Computed values

According to LAK on r2SCAN geometries, an O atom (bonded to 1 Ga and 2 Zn; 3.21 Å from the defect) at an O vacancy (charge 0; the missing O was bonded to 2 Ga and 1 Zn; nearest metals Ga at 1.6 Å, Ga at 1.7 Å, Zn at 2.6 Å, Ga at 3.3 Å and Zn at 3.5 Å) in underdense amorphous InGaZnO4 of density 5.24 g/cm³ (remark: such values missed their lab check; a learned potential made the glass) has a ¹⁷O quadrupolar coupling constant C_Q of 4.06 MHz.

At the DFT-r2SCAN level, sulfur occupying the silicon site at a single Shockley fault with (4,2) stacking on the (0001) plane of silicon carbide (P63mc) (6H polytype, Zhdanov notation read towards the Si face, charge state 0) shows a sulfur Bader net charge at the nearest site to the fault plane of 0.11 e, a d_min(S–X) at the site nearest the fault plane, X = any neighboring atom of 1.804 Å, a Bader charge on S in the bulk-like region far from the fault of 0.25 e, a shortest interatomic distance to S at a site far from the fault of 1.807 Å and a relaxation volume at a bulk-like site far from the fault plane of 3.9 Å3.

At the r2SCAN+rVV10 level, the reaction C3H7O* → C3H6 + O* + H* at a full inhibitor layer of isopropanol (bound by iPrOH → C3H7O* + ½ H2; 3.8 per nm²) on bare Ru(0001) (1.57 nm² cell) (remark: the saddle may be that of another motion) shows a dTS(O–C) of the bond cleaved in the reaction of 2.53 Å and a lower limit on the imaginary-mode wavenumber at the TS of 575 cm^-1.

According to HSE06-D3(BJ)//r2SCAN+rVV10, LaCl3 (10-10) (surface unit cell of 1.96 nm²) has a slab VBM vs. vacuum of -8.57 eV and a CBM of the slab vs. vacuum of -2.87 eV.

At the rev-vdW-DF2 level, trisilylamine adsorbed on bare TiN(111), ending in Ti (molecular adsorption, coverage 1.08 nm⁻²) (remark: may include a change of the slab's magnetic state; at best metastable, as a reacted form is lower in r2SCAN+rVV10) shows a minimum N-Ti distance between adsorbate N and surface Ti of 2.10 Å.

According to LC-ωPBE-D3(BJ)/SMD//B3LYP-D4 with no outer waters, the ligand exchange reaction [Au(H2O)4]³⁺ + C2H4NO2⁻ → [Au(C2H5NO2)(OH)(H2O)2]²⁺ + H2O in water (ligand, in any protonation state: glycinate) (remark: the same calculation in ωB97M-V/SMD missed its lab check; the method's mean absolute error on like measurements is 8.8 log units) has a common logarithm of the equilibrium binding constant at 25 °C of 43.1.

According to transition-state theory on rev-vdW-DF2//r2SCAN+rVV10, RuO4 adsorbed on a full inhibitor layer of 1,3-dimethylimidazol-2-ylidene (bound by IMe → C5H7N2* + ½ H2; 3.4 per nm²), less one molecule per cell, on bare Cu(111) (1.48 nm² cell, gas at 10 Pa) (remark: not checked against measurements; the inhibitors move aside, over an unknown barrier; with estimated vibrations) has a lg θeq for molecular adsorption at 250 °C, with no reactions considered of 0.0.

According to DFT-PBEsol, the band of the bend of SiH bonded to three Si (4 modes per cell) at the reacting site before the step O-H* + MoO2Cl2 → O-MoO2Cl* + HCl on Si(100)-(2×1) surface made up of H–Si–Si–OH dimers with all OH groups on one side of the row (1.2 nm² supercell) has an intensity-weighted mean harmonic frequency of 577 cm^-1.